Computed values

[PET-OMAD-S (machine-learned potential)] Sc2Ni2Se7 (Fd-3m, #227): Hill shear modulus = 26.06 GPa, Hill Young's modulus E_H = 71.33 GPa, elastic tensor component C11 = 122.8 GPa, elastic tensor component C12 = 74.34 GPa, elastic tensor component C44 = 27.36 GPa, VRH Poisson's ratio = 0.369
[DFT-HSE06] SmAuGe (Cmc21, #36): magnetic moment = 0.00 μ_B/atom
[DFT-HSE06] PbFBr (Cmcm): calculated direct gap E_g,dir = 3.810 eV
[r2SCAN+D3(BJ)] Ca3La3As2PS3 (Cm, #8), cell parameters taken from Ca3Y3As2PS3 (remark: doubtful): electron effective mass = 0.29 m_e